Calculated properties

crystalline Si3Ge (P-4m2) with 7.5×10²⁰ cm⁻³ of Be impurities at 6.25% Ge-site occupancy, periodically doped ordered alloy, neutral impurities, r2SCAN cell parameters from before doping, excluding SOC | HSE06 on r²SCAN geometries (remark: this method missed its lab check) | optical effective mass of the undoped host at the same hole concentration in the rigid-band approximation 0.375 m_0 | unscreened plasma energy of the undoped host in the rigid-band approximation at the same hole concentration 2.36 eV
InAlP2(P-4m2):Te_P 1.56%, 3.4×10²⁰ cm⁻³, periodically doped ordered alloy, neutral impurities, r2SCAN cell parameters from before doping, excluding SOC | LAK on r²SCAN geometries (remark: the same calculation in HSE06 missed its lab check) | optical mass m_opt of the unperturbed host bands filled to the same electron concentration 0.452 m_0 | unscreened plasma energy of the undoped host in the rigid-band approximation at the same electron concentration 1.02 eV
HfS2 (P-3m1) with 1.04% of the S sites occupied by Br (3.1×10²⁰ cm⁻³), periodically doped bulk layered solid, neutral dopants, cell held at the pristine r2SCAN+rVV10 size and shape, no spin-orbit interaction | LAK on r²SCAN+rVV10 geometries (remark: the same calculation in HSE06 missed its lab check) | optical mass m_opt of the unperturbed host bands filled to the same electron concentration 0.700 m_0 | unscreened plasma energy of the undoped host in the rigid-band approximation at the same electron concentration 0.782 eV
2H-MoTe2 (P63/mmc) with a substitutional Nb_Mo density of 5.4×10²⁰ cm⁻³ (4.17% of the Mo sublattice), periodically doped bulk layered solid, neutral dopants, cell held at the pristine r2SCAN+rVV10 size and shape, no spin-orbit interaction | HSE06 on r²SCAN+rVV10 geometries (remark: this method missed its lab check; the sampled k-points may miss some valleys) | optical effective mass of the undoped host with the same number of holes in a jellium background 1.09 m_0 | unscreened plasma frequency ħω_p (undoped host, same hole density, compensating jellium) 0.828 eV
InAlP2(P-4m2):Se_P 1.56%, 3.4×10²⁰ cm⁻³, periodically doped ordered alloy, neutral impurities, r2SCAN cell parameters from before doping, excluding SOC | r2SCAN meta-GGA (remark: the same calculation in HSE06 missed its lab check) | optical mass m_opt of the unperturbed host bands filled to the same electron concentration 0.428 m_0 | unscreened plasma energy of the undoped host in the rigid-band approximation at the same electron concentration 1.05 eV
F-43m BP with [Sn_B] = 1.3×10²¹ cm⁻³ (3.12% of B sites), without spin-orbit coupling, periodic arrangement of neutral dopant atoms, undoped bulk r2SCAN cell dimensions | TASK on r²SCAN geometries (remark: the same calculation in HSE06 missed its lab check) | optical mass m_opt of the unperturbed host bands filled to the same electron concentration 0.387 m_0 | unscreened plasma energy of the undoped host in the rigid-band approximation at the same electron concentration 2.19 eV
F-43m BAs with [Se_As] = 1.1×10²¹ cm⁻³ (3.12% of As sites), without spin-orbit coupling, periodic arrangement of neutral dopant atoms, undoped bulk r2SCAN cell dimensions | r2SCAN meta-GGA (remark: the same calculation in HSE06 missed its lab check) | optical mass m_opt of the unperturbed host bands filled to the same electron concentration 0.373 m_0 | unscreened plasma energy of the undoped host in the rigid-band approximation at the same electron concentration 2.06 eV
F-43m GaP with [Si_Ga] = 1.5×10²¹ cm⁻³ (6.25% of Ga sites), without spin-orbit coupling, periodic arrangement of neutral dopant atoms, undoped bulk r2SCAN cell dimensions | LAK on r²SCAN geometries (remark: the same calculation in HSE06 missed its lab check; the sampled k-points may miss some valleys) | electron optical mass in the jellium-doped pure host at equal carrier density 0.431 m_0 | intraband plasma frequency of the pure host at equal electron doping with a homogeneous neutralizing background 2.22 eV
cubic BN (F-43m) with O on 3.12% of the N sites (2.7×10²¹ cm⁻³), periodic array of neutral dopants, at the undoped r2SCAN lattice, no spin-orbit coupling | LAK on r²SCAN geometries (remark: the same calculation in HSE06 missed its lab check) | optical mass m_opt of the unperturbed host bands filled to the same electron concentration 0.450 m_0 | unscreened plasma energy of the undoped host in the rigid-band approximation at the same electron concentration 2.85 eV
crystalline InAlP2 (P-4m2) with 6.8×10²⁰ cm⁻³ of Si impurities at 6.25% Al-site occupancy, periodically doped ordered alloy, neutral impurities, r2SCAN cell parameters from before doping, excluding SOC | r2SCAN meta-GGA (remark: the same calculation in HSE06 missed its lab check; the sampled k-points may miss some valleys) | electron optical mass in the jellium-doped pure host at equal carrier density 0.427 m_0 | intraband plasma frequency of the pure host at equal electron doping with a homogeneous neutralizing background 1.48 eV
SiGe (F-43m) with Tl replacing 1.56% of the Si atoms (3.7×10²⁰ cm⁻³), periodically doped ordered alloy, neutral impurities, r2SCAN cell parameters from before doping, excluding SOC | r2SCAN meta-GGA (remark: the same calculation in HSE06 missed its lab check) | optical effective mass of the undoped host at the same hole concentration in the rigid-band approximation 0.298 m_0 | unscreened plasma energy of the undoped host in the rigid-band approximation at the same hole concentration 1.30 eV
substitutionally doped 2H-MoS2 (P63/mmc, Cl on S, site fraction 6.25%, N_Cl = 2.3×10²¹ cm⁻³), bulk, neutral dopants in a periodic supercell, pristine r2SCAN+rVV10 lattice constants, 3m site symmetry, SOC neglected | HSE06 on r²SCAN+rVV10 geometries (remark: this method missed its lab check; another form is close in energy, and other methods may prefer it) | optical mass m_opt of the unperturbed host bands filled to the same electron concentration 0.759 m_0 | unscreened plasma energy of the undoped host in the rigid-band approximation at the same electron concentration 2.05 eV
cubic SrTiO3 (Pm-3m) with a 3.7% La fraction on the Sr sublattice (6.2×10²⁰ cm⁻³), without spin-orbit coupling, periodic arrangement of neutral dopant atoms, undoped bulk r2SCAN cell dimensions | TASK on r²SCAN geometries (remark: the same calculation in HSE06 missed its lab check; forms that distort the whole host were lower) | optical mass m_opt of the unperturbed host bands filled to the same electron concentration 0.748 m_0 | unscreened plasma energy of the undoped host in the rigid-band approximation at the same electron concentration 1.07 eV
cubic BN (F-43m) with O on 6.25% of the N sites (5.3×10²¹ cm⁻³), periodic array of neutral dopants, at the undoped r2SCAN lattice, no spin-orbit coupling | HSE06 on r²SCAN geometries (remark: this method missed its lab check) | optical mass m_opt of the unperturbed host bands filled to the same electron concentration 0.468 m_0 | unscreened plasma energy of the undoped host in the rigid-band approximation at the same electron concentration 3.96 eV
SiGe (F-43m) with V on 6.25% of the Si sites (1.5×10²¹ cm⁻³), ordered alloy, periodic array of neutral dopants, at the undoped r2SCAN lattice, no spin-orbit coupling | LAK on r²SCAN geometries (remark: the same calculation in HSE06 missed its lab check) | optical effective mass of the undoped host at the same hole concentration in the rigid-band approximation 0.363 m_0 | unscreened plasma energy of the undoped host in the rigid-band approximation at the same hole concentration 2.36 eV